First-principles data

According to HSE06, a complex of interstitial Cu and substitutional Ga in diamond cubic Si has a complex binding energy for Ga(Si)[-] + Cu(i)[+] -> (Ga(Si)-Cu(i))[0] (positive means attraction) of 0.57 eV.

According to r2SCAN+U+rVV10, the (0001) surface of CdI2-type TiCl2 (P-3m1) (ending in Cl over Ti) has a mean tensile surface stress (τ_11 + τ_22)/2 of 0.0 N/m.